First-principles data

rhombohedral LiSbS2 (space group R-3m) (ε_[11-20] = +2%, uniaxial) was studied in PBEsol, where its atomic volume equals 20 Å³ per atom.

Within r2SCAN, orthorhombic SnSi3CGe3 (space group Pmm2) (-1.2% isotropic strain within the (001) plane) is found to have a DOS near EF (about ±0.2 eV) of 0.102 states/eV per atom, a strain energy Es of 3.078 meV per atom and an average in-plane stress (tensile positive) of -2.055 GPa.

monoclinic TaNbC2 (space group Cm) (ε_[100] = -3%, uniaxial) was studied in PET-MAD-S 1.6 (machine-learned potential), where its atomic volume equals 11 Å³ per atom.

Within HSE06@PBE, a sheet of LaOBiS2 (+2% biaxial strain in its plane) is found to have a theoretical Eg (direct) of 1.370 eV.

trigonal W4SSe7 (space group P3m1) (+1% isotropic strain within the (0001) plane) was studied in GFN1-xTB (tight binding), where its strain energy Es equals 2.397 meV per atom and its average in-plane stress (tensile positive) equals 2.010 GPa.

Within r2SCAN, wurtzite LiI is found to have a heat of formation of -1.5 eV atom⁻¹. In experiments on LiI (cubic, Fm-3m), the formation enthalpy is -270.3 kJ/mol (298 K).

Ni5Au2 (space group C2/m) (-3% biaxial strain in the (001) plane) was studied in PBEsol, where its magnetic moment equals 0.4 μB/atom.

Within PBEsol, orthorhombic Fe2CoCu (space group Pmmm) is found to have a magnetic moment of 1.6 μB/atom.

Within LAK, monoclinic Sn3GeO4 (space group Cm) (ε_[001] = +2%, uniaxial) is found to have a theoretical electronic band gap of 0.8 eV.

Zr3TiNb2N6 (space group Pm) was studied in PET-OMAD-S (machine-learned potential), where its B0 equals 255 GPa.

Within MS2, a free-standing 2D crystal of MoTe2 (+1% in-plane biaxial strain) is found to have an electron affinity χ of 3.9 eV.

Within PBE, TiZr3O8 (space group P-4m2) is found to have an atomic volume of 11 Å³ per atom.